Calculated properties

## trigonal Ti$_{3}$Pd$_{4}$In$_{2}$ [P$\bar{3}$m1], (10$\bar{1}$0) slab, 3.8 Å film
r2SCAN results
magnetization M: 0.41 Bohr magnetons per atom

## tetragonal Mn$_{2}$AlSi [P4/mmm]
r2SCAN results
lattice parameter a: 2.919 Å
lattice parameter c: 5.466 Å
ρ: 5.881 g/cm3
mean nearest-neighbour (NN) spacing: 2.444 Å
minimum nearest-neighbour distance: 2.410 Å